Calculated properties

| Crystal | Symmetry | Theory | Result |
|---|---|---|---|
| Ca3Pt8As | R3m | r2SCAN | interband ε_2 at 3 eV 12; interband ε_2 at 5 eV 6.1 |
| La2YScS4 | P2/m | r2SCAN | bulk elastic modulus 91 GPa |
| KNa3F4 | Cmmm | r2SCAN | m*_h,a 2.7 m_e; c-axis hole effective mass 8.8 m_e; b-axis hole mass m_h,b 46 m_e |
| Ta3V3Rh2 | Pmm2 | r2SCAN | abs. cross section per particle volume (small sphere in water, 400–700 nm) 11 μm²/μm³; abs. cross section per particle volume (small sphere in water, 700–1350 nm) 2.7 μm²/μm³ |